Computed values

compound, symmetry, system, functional, bulk modulus [GPa]
LaScAl4, F-43m, 1 + 1 superlattice, r2SCAN meta-GGA, 78
Zr2PdAuGa2, No. 187, 1/1 superlattice, PET-OMAD-S (machine-learned potential), 126
PtInSi, No. 129, -, SevenNet-l3i5 (machine-learned potential), 94
ordered Zr0.5Ti0.5PtNiCd, No. 115, 1/1 superlattice, MACE-MPA-0 (machine-learned potential), 150
Fe2CoPdNi4, No. 123, 1/1 superlattice, MACE-MPA-0 (machine-learned potential), 194
Sr2AgPdAu8, No. 187, 1/1 superlattice, PET-MAD-S 1.6 (machine-learned potential), 95
ordered Mg0.5Cd0.5Y3Al2, No. 123, 1/1 superlattice, GGA-PBEsol, 62
OsRuN4, P2/m, 1 + 1 superlattice, r2SCAN meta-GGA, 350